* LaNi₄Si in No. 65: DFT-r2SCAN calculated bandgap energy 0.00 eV
* In7Te10 in R32: r²SCAN+rVV10 electron band mass 0.88 m_0
* O₆PtRh₂Sr in No. 12, temperature: 300: Boltzmann equation in PET-MAD, on a structure that the potential relaxed and DFT didn't mean lattice thermal conductivity κL at 300 K (BTE, machine learning potential) 17.51 W m⁻¹ K⁻¹, largest principal value of the lattice thermal conductivity tensor at 300 K (machine learning interatomic potential, phonon BTE) 26.83 W m⁻¹ K⁻¹, phonon thermal conductivity κph in the direction where it is lowest, from the Boltzmann equation with an ML potential at 300 K 4.33 W m⁻¹ K⁻¹, max/min LTC anisotropy at 300 K (MLIP-BTE) 6.19, direction-averaged LTC in the isotopically pure limit at 300 K (MLP-based phonon BTE) 17.60 W m⁻¹ K⁻¹, mean ratio of phonon linewidth to phonon frequency at 300 K from the Boltzmann equation with MLIP force constants 0.6 %
* tin monoselenide in No. 12: DFT-r2SCAN mass density 5.74 g/cm³, energy above the lowest-energy combination of other phases 12 meV/atom, atomisation energy per atom 3.34 eV atom⁻¹ [lab value: SnSe (Pnma): cohesive energy = 619 kJ/mol (heats of formation); SnSe (orthorhombic distorted rock salt, Pnma): density = 6.18 g/cm³ (300 K)]
* rubidium hexafluorogermanate in No. 186: DFT-HSE06 calculated minimum vertical gap between the valence and conduction bands 8.73 eV
* PdS₄Se₂Zr₂ in No. 164, temperature: 300: r²SCAN+rVV10 κ_lat along the highest-conductivity axis (T = 300 K, r2SCAN+rVV10) 21.4 W m⁻¹ K⁻¹, κ_lat anisotropy (most conductive over least conductive direction) at T = 300 K in r2SCAN with a dispersion correction 25.9, average lattice thermal conductivity κL at 300 K without isotope scattering (Boltzmann transport equation, r2SCAN) 15.31 W m⁻¹ K⁻¹, mean relative phonon linewidth at 300 K (dispersion-corrected r2SCAN) 2.6 %, four-phonon scattering rate of heat-carrying phonons normalized to their total rate at 300 K (Boltzmann equation, r2SCAN functional) 7 %, r2SCAN BTE mean free path Λ50 at 50% thermal conductivity accumulation at 300 K 70.6 nm
* Cd₄P₂Se in No. 137: DFT-r2SCAN m*_DOS,e 0.05 m_0, electron effective mass in the lightest direction 0.05 m_0, electron effective mass in the heaviest direction 0.06 m_0, vertical energy gap from the conduction band edge to the next band up 1.18 eV, DOS effective mass md* for holes 0.64 m_0, mh* along the lightest direction 0.46 m_0
* LaIrSiH in P4/nmm: phonons alone in r²SCAN, at 300 K electronic mean free path ℓ at T = 300 K calculated with r²SCAN 5.2 nm